With PBE, we obtain for GaS (space group R3m) (+3.6% uniaxial strain along [0001], other dimensions held) an electron effective mass m* of 0.47 m0.
Calculations on Al4 Cu1 Rh1 (space group P4/mmm) with PBE yield an average volume per atom of 16.8 Å³ per atom.